DFT results

Task: estimate the PBEsol on r2SCAN geometries result for an extra Nb atom in amorphous Ni60Nb40 (relaxed from the largest voids, mean over sites) (remark: not checked against measurements; a learned potential made the glass).
Answer: solution energy referenced to bulk Nb 0.72 eV and saddle-point energy of the lowest-barrier hop relative to bulk Nb 2.13 eV

Task: estimate the rev-vdW-DF2 result for HCOO on C6H6/Mo(110) at a precoverage of 1.7 C6H6/nm² (1.75 nm² cell).
Answer: q_ads (Bader) -1.35 e, work function shift upon adsorption 0.01 eV and highest unscaled harmonic adsorbate frequency ω_max 2946 cm⁻¹

Task: estimate the RPBE//rev-vdW-DF2 result for Ta(CH3O)(NH2)* → Ta(CH3O)* + NH2* on the N-terminated ε-TaN(10-11) surface.
Answer: forward barrier Ea,fwd, referenced to the adsorbed reactant 0.64 eV

Q: What does r2SCAN+rVV10//rev-vdW-DF2 give for *CHCHCCH → *CHCCHC + *H over Ir(100) (remark: the same calculation in rev-vdW-DF2 missed its lab check)?
A: The forward barrier Ea,fwd, referenced to the adsorbed reactant is 0.83 eV.

Q: What does r2SCAN+rVV10//rev-vdW-DF2 give for a TaF5 adsorbate on Al-terminated Al3Ta(110) bearing 15.1 F atoms nm⁻² (1.4 nm² cell) (remark: the same calculation in rev-vdW-DF2 missed its lab check on clean surfaces; the surface itself rearranges; the layer rearranges into a lower form than its reference; an adsorbed state may be short-lived; the layer has a lower arrangement that the search missed; the search may have missed a lower arrangement of the layer; may include a further rebuilding of the surface; it binds differently on the clean surface)?
A: The change in adsorption energy relative to the clean surface (positive = weaker binding) is 2.20 eV.

Q: What does LC-ωPBE-D3(BJ)/SMD//B3LYP-D4 give for the breaking of the In-N bond in a cluster model of InN, In(NH2)2(NH3)-NHIn(NH2)2(NH3), on reaction with OH⁻ in the aqueous phase (3 further explicit waters, etchant at 1 mol/L, hydrolysis) (remark: this method missed its lab check; includes the metal's uptake of water; the metal may hold too few waters; forms with a further bridge, which can be much lower, were left out)?
A: The free energy of the pre-reaction complex with respect to the isolated reactants at 25 °C is -106.0 kJ mol⁻¹, the activation free energy ΔG‡ for breaking the In-N bond at 25 °C (referenced to infinitely separated reactants) is -61.5 kJ mol⁻¹ and the Gibbs free energy change from the separated reactants to the product complex at 25 °C is -94.0 kJ mol⁻¹.

Q: What does PBEsol on r2SCAN+rVV10 geometries give for a shorted capacitor of polar (Pca21) ZrO2 (001) between W(110) electrodes (8 cation planes thick, bcc W strained to fit the film, abrupt single-domain model, polarization counted from cubic fluorite, with 1/2 O added for each outermost cation at its top interface, polarized toward the top interface) (remark: not checked against measurements)?
A: The top-contact Schottky barrier for electrons minus that of the stoichiometric contact is -0.60 eV.

Q: What does HSE06 ΔSCF on r2SCAN geometries give for C on O's site next to Sc on Hf's site in HfZrO4 (space group Pc) (polar orthorhombic phase, Hf and Zr in alternate (001) planes, charge -1, on the O site with 2 Hf at 2.04 to 2.13 Å and 1 Zr at 2.17 Å, atom: C with 1 O at 1.53 Å, 2 Zr at 2.17 to 2.55 Å, 1 Hf at 2.19 Å and 1 Sc at 2.20 Å, part of the defect) (remark: such values missed their lab check)?
A: The C 1s core-level binding energy shift relative to substitutional C on the O site in charge state -2 is 2.48 eV.

Q: What does HSE06 ΔSCF on r2SCAN+rVV10 geometries give for a surface Hf atom (bonded to 6 O, and to F of the adsorbate; 1.1 Å below the adsorbate-free surface's top heavy atom; one of 3 alike) beside reacted TaF5 (split into F4Ta (on Hf and O) and F (on Hf)) on bare monoclinic HfO2(-111) (coverage 0.76 per nm²) (remark: its lab check passed, but had no case like this; other products may be lower; less sure for a transition metal in a compound)?
A: The Hf 4f7/2 binding energy shift relative to the substrate peak is 0.08 eV.

Q: What does PBE0-D3(BJ)/SMD//B3LYP-D4 give for the breaking of the Ga-N bond in a cluster model of GaN, Ga(OH)F(H2O)-NHGa(OH)2(H2O), on reaction with HF2⁻ in the aqueous phase (3 further explicit waters, etchant at 1 mol/L, a path on which the metal first binds the new group) (remark: this method missed its lab check; includes the metal's uptake of water; the metal may hold too few waters; forms with a further bridge, which can be much lower, were left out)?
A: The Gibbs free energy change from the separated reactants to the product complex at 25 °C is -34.6 kJ mol⁻¹.

Q: What does harmonic transition-state theory on optB88-vdW//rev-vdW-DF2 give for the conversion of adsorbed CH3CH2OH to adsorbed CH3CHOH plus adsorbed hydrogen on Ru(0001) covered beforehand by 0.6 p-cymene per nm² (1.59 nm² cell, cymene: p-cymene) (remark: the same calculation in rev-vdW-DF2 missed its lab check on clean surfaces' barriers; any barrier to entering the layer is left out)?
A: The common logarithm of the reaction probability per surface collision from the gas phase at 300 °C, layer blocking not included is -2.9.

Q: What does r2SCAN+rVV10 give for a CuInP2S6-type monolayer of CuBiP2Se6 at the transition state of uniform reversal with its dipole opposite to the polar form's (the polar form is taken with its dipole pointing up, in an applied vertical field D/ε0, positive upward, atoms held fixed) (remark: not checked against measurements)?
A: The energy relative to its polar form at -2 V/nm is 57.29 meV per 10-atom cell, the energy relative to its polar form at -1 V/nm is 65.68 meV per 10-atom cell, the energy relative to its polar form at -0.4 V/nm is 70.78 meV per 10-atom cell, the energy relative to its polar form at 0 V/nm is 74.20 meV per 10-atom cell, the energy relative to its polar form at 0.4 V/nm is 77.63 meV per 10-atom cell and the energy relative to its polar form at 1 V/nm is 82.82 meV per 10-atom cell.

Q: What does r2SCAN+rVV10 give for an interstitial Ti atom (Ti_i) in CdI2-type hafnium disulfide (remark: the guest may have taken a host atom's site)?
A: The Bader charge on Ti for defect charge state q = +4 is 1.88 e.

Task: estimate the DD-PBE0 on HSE06 geometries result for Ta on Zr's site next to a vacancy of O in monoclinic ZrO2 (space group P21/c) (charge 0, spin 1/2, on the O site with 4 Zr at a mean 2.21 Å, about C1 symmetry, nucleus: O with 1 Ta at 2.04 Å and 2 Zr at 2.07 to 2.15 Å, 2.04 Å from the atom with the most spin).
Answer: Fermi contact hyperfine coupling a_iso of ¹⁷O 0.82 MHz, ¹⁷O anisotropic hfi parameter (A∥ − a)/2 -4.57 MHz, ¹⁷O quadrupole coupling constant -1.63 MHz and spin density integrated over the atom's Voronoi cell 0.052 electrons

Q: What does r2SCAN on r2SCAN+rVV10 geometries give for a surface Ti atom (bonded to 5 O, and to Cl of the adsorbate; 1.6 Å below the adsorbate-free surface's top heavy atom; one of 3 alike) beside intact adsorbed HfCl4 on hydroxylated anatase TiO2(001), with 4.7 terminal OH per nm² (coverage 0.78 per nm²) (remark: the real surface's full reconstruction is left out)?
A: The net Bader charge of the titanium atom in the ground state is 2.31 e, the final-state Bader charge of Ti, including the core-hole charge is 2.10 e and the CLS_max − CLS_min for Ti 2p3/2 over like atoms (initial state) is 0.37 eV.

Task: estimate the HSE06 on r2SCAN geometries result for an O atom (bonded to 1 In, 1 Ga and 1 Zn; 2.33 Å from the defect) at interstitial H (charge +1; as a hydroxyl; nearest metals Zn at 2.3 Å, In at 2.4 Å, In at 2.6 Å, In at 2.7 Å and In at 3.5 Å) in non-crystalline In–Ga–Zn oxide with [In]:[Ga]:[Zn] = 3:2:1 (remark: such values missed their lab check; a learned potential made the glass).
Answer: ¹⁷O NMR quadrupolar coupling parameter C_Q 5.11 MHz

Task: estimate the HSE06 on r2SCAN geometries result for a Ga atom (bonded to 4 O; 3.42 Å from the defect) at an O vacancy with one H 2.1 Å away (charge -1; as H on metal; the missing O was bonded to 1 Ga and 3 Zn; the metals nearest to the vacant site are Ga at 1.7 Å, Zn at 1.8 Å, Zn at 2.0 Å, Zn at 2.6 Å and Zn at 2.7 Å) in amorphous InGaZnO4 quenched at 270 K/ps (remark: such values missed their lab check; a learned potential made the glass; it may ionize in a larger cell; metals trap two of the electrons, and in HSE06 such forms are almost never as stable as charge +1; includes a lasting rearrangement of the glass).
Answer: quadrupole interaction constant C_Q of the ⁷¹Ga nucleus 21.0 MHz

Q: What does transition-state theory on HSE06-D3(BJ)//r2SCAN+rVV10 with a ωB97M-V cluster correction give for the reaction Si-O-H* + SiCl4 → Si-O-SiCl3* + HCl (next cycle's ligand exchange; following O-H* + SiCl4 → O-SiCl3* + HCl and then O-SiCl3* + H2O → O-SiCl2(OH)* + HCl and then O-SiCl2(OH)* + H2O → O-SiCl(OH)2* + HCl and then O-SiCl(OH)2* + H2O → O-Si(OH)3* + HCl; the grafted Si is bonded to one O of the surface) on hydroxylated α-cristobalite SiO2(101) (single silanols, 4.9 OH/nm²) (1.63 nm² cell) (remark: r2SCAN+rVV10 missed its lab check on barriers; a higher saddle may lie on the way)?
A: The log10 of the rate constant (s⁻¹) for reaction from the adsorbed state at 300 °C is 4.1 and the log10 of the rate constant (s⁻¹) for reaction from the adsorbed state at 400 °C is 5.2.

Q: What does HSE06 hybrid DFT give for Ca on Al's site next to Ti on Al's site in wurtzite AlN (space group P63mc) (charge -1, spin 1/2, about Cs symmetry, nucleus: Ca with 5 N at 2.18 to 2.93 Å, part of the defect, 3.11 Å from the atom with the most spin)?
A: The quadrupole coupling constant e²qQ/h of ⁴³Ca is -2.05 MHz, the EFG asymmetry parameter η is 0.32 and the spin density integrated over the atom's Voronoi cell is 0.003 electrons.

Q: What does r2SCAN meta-GGA give for an extra Al atom in amorphous W36Si14N50 (relaxed from the largest voids, mean over sites) (remark: this method missed its lab check; a learned potential made the glass; the glass settled further at some sites; an estimate, as the glass settled further at some sites; single hops understate the barrier to diffusion)?
A: The saddle-point energy of the lowest-barrier hop relative to bulk Al is 0.22 eV.

Task: estimate the r2SCAN meta-GGA result for Si on La's site next to Si on La's site in hexagonal La2O3 (space group P-3m1) (charge 0, C1 but nearly Cs symmetry, atom: the defect's Si with the longer distance to its nearest O, with 3 O and 1 La as neighbours).
Answer: ωE (stiffest axis, all other atoms clamped) 490 cm⁻¹, second-highest vibrational wavenumber from the single-atom partial Hessian (all other atoms frozen) 471 cm⁻¹ and single-atom vibrational frequency in the softest direction with all other atoms frozen 355 cm⁻¹

Task: estimate the HSE06 hybrid DFT result for Al-site Au (Au_Al) in YAl3N4 (space group Cm, monoclinic) (an ordered alloy, on the 2a site with 4 N neighbours at a mean 1.96 Å, with the pure elements as reservoirs) (remark: not checked against measurements).
Answer: formation energy with the Fermi level at midgap 5.45 eV, stable charge state q at midgap EF -2 e, ΔEf(q = +4) with the Fermi energy at the VBM 4.13 eV, ΔEf(q = +3) with the Fermi energy at the VBM 4.41 eV, ΔEf(q = -1) with the Fermi energy at the VBM 7.60 eV and ΔEf(q = -2) with the Fermi energy at the VBM 9.18 eV

Task: estimate the r2SCAN+rVV10 result for the reaction Se-Se + H2S → Se-SH + H-Se of one molecule with one Se-Se bond in glassy GeSe2 (at one 2.34 Å bond picked for a low transition state, with the attacked Se bonded to 1 Se and 1 Ge, and the leaving Se to 1 Se and 1 Ge at an angle of 102° to the bond) (remark: not checked against measurements; a learned potential made the glass).
Answer: energy of the pre-reaction complex relative to the gas-phase molecule and the bare glass -0.23 eV

Task: estimate the r2SCAN meta-GGA result for Li in solid solution in IrO2 (iridium oxide) (space group P4_2/mnm, tetragonal) (rich limits set by the pure elements or spontaneous vacancies, ignoring other compounds) (remark: not checked against measurements).
Answer: activation energy for interstitial diffusion at equilibrium under Ir-rich conditions, referenced to the most stable site 0.22 eV and activation energy for interstitial diffusion at equilibrium under O-rich conditions, referenced to the most stable site 2.74 eV

Q: What does HSE06 ΔSCF on r2SCAN+rVV10 geometries give for an N atom (bonded to 2 C and Si, and to Si of the surface) of intact adsorbed SiMe3(NMe2) on β-Si3N4 (10-10) surface without adsorbates (coverage 0.76 per nm²) (remark: its lab check passed, but had no case like this; a bond of the surface opens)?
A: The BE(N 1s) relative to E_vac of the surface prior to adsorption (single-line experimental calibration) is 406.62 eV and the N 1s binding energy shift relative to the substrate peak is 3.03 eV.

Task: estimate the rev-vdW-DF2 result for the reaction Al(CH2CHCH2)* → Al* + CH2CHCH2* on Al-terminated Ni2Al3(10-11) (remark: this method puts whole depositions too far uphill).
Answer: reaction energy E_rxn, non-interacting separate adsorbates -0.68 eV

Task: estimate the LAK on r2SCAN geometries result for an O atom (bonded to 2 Ga and 1 Zn; 2.86 Å from the defect) at an O vacancy holding two H (charge +2; as one H on metal and a hydroxyl; the missing O was bonded to 2 Ga and 1 Zn; nearest metals Ga at 1.8 Å, Ga at 1.9 Å, Zn at 3.2 Å, Ga at 3.4 Å and Ga at 3.5 Å) in amorphous gallium zinc oxide with an atomic Ga:Zn ratio of 2:1 (remark: such values missed their lab check; a learned potential made the glass).
Answer: ¹⁷O NMR quadrupolar coupling parameter C_Q 4.80 MHz

Q: What does HSE06+D3(BJ) give for the sulfur vacancy with an added oxygen atom near the interface of amorphous HfO2 deposited on monolayer MoS2 (1.5 Å into the monolayer MoS2 from interface 1) (remark: one site in one model)?
A: The total spin moment in charge state 0 is 0.00 μ_B, the shortest bond length of the O atom, to Mo, charge state 0 is 2.046 Å and the partial charge of the oxygen atom from intrinsic atomic orbitals, charge state 0 is -0.67 e.

Task: estimate the HSE06 hybrid DFT result for Si on Al's site next to Zr on Al's site in alpha-Al2O3 (space group R-3c) (in its lowest form at each charge) (remark: not checked against measurements).
Answer: lowest principal value of the force dipole tensor at defect charge q = 0 (positive when it dilates the crystal) 22.4 eV, second-largest principal component of the elastic dipole tensor for charge state 0 (positive if the defect expands the lattice) 29.6 eV and largest principal value of the elastic dipole tensor in charge state 0 (positive for lattice expansion) 29.6 eV

Task: estimate the r2SCAN+rVV10 on rev-vdW-DF2 geometries result for an ordered monolayer of the alcohol C12H26O (R-OH → RO* + H*, R = dodecyl, H* on a surface anion) on bare wurtzite ZnO(10-10) (2.98 molecules per nm², 1 per cell) (remark: not checked against measurements).
Answer: grafting energy per molecule from the vapour onto the ungrafted surface (favourable when negative) -2.45 eV

Task: estimate the r2SCAN meta-GGA result for wz-CdSe (P6_3mc) with 1.39% Al substitution on the Cd sublattice, 2.4×10²⁰ cm⁻³ (periodic array of neutral dopants, at the undoped r2SCAN+rVV10 lattice, no spin-orbit coupling) (remark: the same calculation in HSE06 missed its lab check).
Answer: Moss–Burstein shift from rigid-band filling of the pure host to the same electron concentration 0.905 eV, rigid-band conductivity effective mass of the pure host at the same free-electron density 0.260 mₑ and unscreened free-carrier plasma energy from rigid filling of the undoped host's conduction bands to the same electron concentration 1.14 eV

Task: estimate the DFT (PBEsol) result for a Na adatom on Pd(111) (remark: the same calculation in r2SCAN+rVV10 missed its lab check on metal adatoms).
Answer: energy of adsorption from the free atom (negative for stable adsorption) -2.716 eV